DFT results

Q: What does rSCAN give for magnesium gallium selenide (MgGa2Se4) (No. 111) (remark: doubtful: it includes the strain energy of another functional's geometry)?
A: The E_f is -0.93 eV per atom.

Q: What does DFT-HSE06 give for ordered NaBa0.5Sr0.5As (No. 115)?
A: The E_f is -0.95 eV per atom.

Q: What does DFT-HSE06 give for Cd5S2Se3 (R3m)?
A: The E_f is -0.77 eV per atom.

Task: estimate the PET-OMat-S (machine-learned potential) result for Ti2Ni2Si (No. 71).
Answer: E_f -0.57 eV per atom

Task: estimate the r2SCAN+D3(BJ) result for Ga4GeSb2Te (I-42m).
Answer: E_f -0.22 eV per atom

Task: estimate the rVV10 result for GeSb2SeTe3 (No. 160).
Answer: E_f -0.14 eV per atom

Task: estimate the r2SCAN+SOC result for Zn3Mg3Se5Te (P3m1).
Answer: E_f -1.05 eV per atom

Q: What does r2SCAN+rVV10 give for V5Si (No. 65)?
A: The E_f is -0.29 eV per atom.

Q: What does r2SCAN+rVV10 give for NbWSeTe3 (No. 156)?
A: The E_f is -0.42 eV per atom.

Task: estimate the optB88-vdW result for MgSnSSe (No. 12).
Answer: E_f -1.07 eV per atom

Task: estimate the DFT (LDA) result for Sc3Ru2Ir (No. 123).
Answer: E_f -0.72 eV per atom

Q: What does GAM give for ordered Ga0.5Al0.5Te0.5S0.5 (No. 156) (remark: doubtful: it includes the strain energy of another functional's geometry)?
A: The E_f is -0.17 eV per atom.

Q: What does DFT-r2SCAN give for ordered Ti2CoAl1.5Ga1.5 (No. 139)?
A: The E_f is -0.45 eV per atom.

Q: What does DFT-PBEsol give for ordered CsNaMg0.5Zn0.5O2 (No. 5)?
A: The E_f is -1.57 eV per atom.

Task: estimate the DFT-r2SCAN result for InGaAlP3 (Imm2).
Answer: E_f -0.53 eV per atom

Task: estimate the DFT (LDA) result for GaSb4P2As3 (No. 44).
Answer: E_f 0.25 eV per atom

Q: What does r2SCAN+D3(BJ) give for TaPt2Se4STe (No. 8)?
A: The E_f is -0.50 eV per atom.

Q: What does DFT-PBEsol give for CsLaTe2 (No. 160)?
A: The E_f is -1.44 eV per atom.

Task: estimate the SevenNet-l3i5 (machine-learned potential) result for ScAl4Sb5 (No. 82).
Answer: E_f -0.20 eV per atom

Q: What does MACE-MPA-0 (machine-learned potential) give for AgAu3Sn (No. 8)?
A: The E_f is -0.07 eV per atom.

Task: estimate the DFT-PBEsol result for NaCl-type magnesium selenide.
Answer: E_f -1.26 eV per atom
Experimentally, MgSe (Fm-3m) has a formation enthalpy of -272 kJ/mol (NaCl type (B1), 298 K).

Q: What does TM give for MoAlC (No. 129)?
A: The E_f is 0.09 eV per atom.

Task: estimate the r2SCAN+rVV10 result for AgIn2AsS2 (I-4m2).
Answer: E_f -0.50 eV per atom

Q: What does DFT-r2SCAN give for strontium nitride hydride (Sr2NH) (No. 164)?
A: The E_f is -0.72 eV per atom.